DFT results

crystal & case & method & remark & log10(rate/s⁻¹) per free site, from the gas at 1 Torr and 25 °C & log10(rate/s⁻¹) per free site, from the gas at 1 Torr and 250 °C & log10(rate/s⁻¹) per free site, from the gas at 1 Torr and 600 °C & log10 of the rate constant (s⁻¹) from the adsorbed state at 25 °C & log10 of the rate constant (s⁻¹) from the adsorbed state at 250 °C \\
\hline
Si(100)-(2×1):F with one F on each dimer atom & etch step (*Si)2(*SiF)Si• + SF6(g) → (*Si)2(*SiF)SiF + SF5(g) (the dangling bond taking F from SF6), cell area 1.18 nm² & transition-state theory on rev-vdW-DF2//r2SCAN+rVV10 & r2SCAN+rVV10 missed its lab check on barriers; semilocal DFT tends to lower or remove radicals' barriers & 2.9 & 3.2 & 3.6 & 10.3 & 11.7 \\